TiB [Pnma]
functional: r²SCAN
density of states within about 0.4 eV of the Fermi level: 0.486 states/eV per atom